DFT results

We ran WC on neutral antisite Ga on the P sublattice (next to 2 Al and 2 Ga) in Ga3AlP3As (Pm) (32-atom cell, μi = μi(pure element)) (remark: doubtful: it includes the strain energy of another functional's geometry) and found that its E_form is 3.08 eV.

When CaLaGeSn (C2) is calculated with r2SCAN+D3(BJ), the density of electronic states g(E) within roughly 0.4 eV on either side of the Fermi level is 0.558 states/eV per atom.

When Ti2Se(001) surface (C2/m) (d_slab = 9.1 Å) is calculated with r2SCAN meta-GGA, the electron work function is 3.43 eV.

When Cr2Fe4AlGa (P-4m2) is calculated with r2SCAN meta-GGA, the magnetic moment is 1.88 μB/atom.

We ran r2SCAN meta-GGA on Ga on the Sn site (site 2 of 4) in Sn2Si2Ge3 (Cm) (1 out of 12) and found that its ΔE_sub is -0.27 eV.

We ran DFT-LDA on Os on the Fe site in FeAl3 (P4_2/mnm) (1 out of 8) (remark: doubtful: it includes the strain energy of another functional's geometry) and found that its ΔE_sub is 0.23 eV.

When Co2Pt2NiAl(010) surface (C2/m) (d_slab = 5.5 Å) is calculated with r2SCAN meta-GGA, the electron work function is 4.83 eV.

When CaFeIrP2(100) surface (I-4m2) (d_slab = 5.8 Å) is calculated with DFT (PBEsol) (remark: doubtful: the cells may differ in a second way, such as a distortion that only some of them made, so their differences needn't come from the stated change), the shortest interatomic distance d_min is 2.090 Å.

We ran BLYP+D3 on the (10-10) surface of CdZn2S3 (P31m) (5.8 Å film) and found that its IP is 5.56 eV.

We ran DFT (PBEsol) on Cu on the Co site in L12 CoPt3 (1 out of 8) and found that its ΔE_sub is -0.37 eV.

When an isolated sheet of ScI3 (R-3) (thickness of 2 layers) is calculated with HSE06+D3, the calculated energy band gap is 3.26 eV.

When Ge on the As site in ScAsTe (P4/nmm) (1 out of 8) is calculated with HSE06 hybrid DFT, the density of electronic states g(E) within roughly 0.4 eV on either side of the Fermi level is 0.246 states/eV per atom.

When Ag on the Ni site (site 2 of 7) in CoNi7Ge4 (Pm) (1 out of 14) is calculated with BEEF-vdW, the density of electronic states g(E) within roughly 0.4 eV on either side of the Fermi level is 0.512 states/eV per atom.

When a neutral Sc monovacancy (site 3 of 6) in MgSc3N (P1) (30 atoms/cell) is calculated with DFT-LDA, the density of electronic states g(E) within roughly 0.4 eV on either side of the Fermi level is 1.026 states/eV per atom.

When Ba2OHI(100) surface (C2/m) (d_slab = 12.2 Å) is calculated with r2SCAN meta-GGA, the surface energy σ is 0.34 J/m^2.

We ran r2SCAN meta-GGA on Ta5W4Pd (P4/mmm) and found that its ΔEf is -0.11 eV/atom.

We ran SevenNet-0+D3(BJ) (machine-learned potential) on Ca4H2F2Br3Cl (Fmm2) (remark: doubtful: it relaxed to a cell whose proportions differ from the given one's by over 8%) and found that its cell volume per atom is 18.5 A^3/atom.

We ran HISS+SOC on BiSb3Se6 (P2_1/m) and found that its calculated minimum direct band gap is 0.932 eV.

We ran Hartree-Fock on NaLaTl2I6 (R3) and found that its calculated widest band gap in the vicinity of the Fermi level is 9.842 eV and its calculated energy separation between the highest filled and lowest empty states is 9.842 eV.

When GaAlBAs3 (Cm) is calculated with HLE17, the mh* (harmonic average over directions) is 0.195 m_e.

When a neutral Ag monovacancy (next to 3 Ag, 1 S and 2 Te) in Ag2TeS (Cmc2_1) (32 atoms/cell) is calculated with r2SCAN meta-GGA, the average outward displacement of the defect's nearest neighbors is -0.089 Å and the largest host-atom relaxation distance is 0.198 Å.

We ran DFT (PBEsol) on SrGaSiH(11-20) surface (P3m1) (d_slab = 6.2 Å) and found that its surface energy σ is 0.96 J/m^2.

When a neutral In monovacancy in NiAuIn4 (P4/mmm) (24-atom cell, μi = μi(pure element)) is calculated with r2SCAN meta-GGA (remark: doubtful), the E_form is 1.42 eV.

We ran r2SCAN meta-GGA on PtSn4-type IrSn4(010) surface (d_slab = 17.2 Å) (remark: doubtful) and found that its density of electronic states g(E) within roughly 0.2 eV on either side of the Fermi level is 0.312 states/eV per atom.